{"formula": "an O vacancy holding one H in amorphous Ga-Sn-Zn oxide (Ga:Sn:Zn = 1:2:4)", "case": "charge 0, with H bonded to Ga at 1.58 Å, and 2.78 Å from the nearest O", "xc": "r²SCAN", "remark": "a learned potential made the glass", "net charge on H by Bader partitioning [e]": -0.41}
{"formula": "single hydrogen atom at an oxygen vacancy site in amorphous In-Sn-Zn oxide, cation ratio In:Sn:Zn = 1:1:1", "case": "total charge 0, r(H–Zn)₁ = 1.60 Å, r(H–Zn)₂ = 1.73 Å, r(H···O) = 2.68 Å to the nearest O", "xc": "r²SCAN", "remark": "a learned potential made the glass", "net charge on H by Bader partitioning [e]": -0.44}